Calculated properties

r2SCAN run on sodium tetrachloropalladate(II) (space group P4/ncc, #130) finished: elastic tensor component C11 = 29.9 GPa, elastic tensor component C12 = 16.5 GPa, elastic tensor component C13 = 12.8 GPa, elastic tensor component C33 = 30.1 GPa, elastic tensor component C44 = 7.0 GPa, elastic tensor component C66 = 16.3 GPa
r²SCAN+rVV10 run on Zn(H2PO2)2 (space group Pmma) finished: elastic tensor component C11 = 68.4 GPa, elastic tensor component C12 = 26.6 GPa, elastic tensor component C13 = 20.7 GPa, elastic tensor component C22 = 95.3 GPa, elastic tensor component C23 = 15.3 GPa, elastic tensor component C33 = 36.8 GPa